DFT results

| crystal | space group | functional | remark | E_mix (ref. TiGeO₄ and HfGeO₄, both Cmmm) [meV atom⁻¹] |
|---|---|---|---|---|
| TiHfGe₂O₈ | #71 | PBE+U | doubtful: it includes the strain energy of another functional's geometry | 5.370 |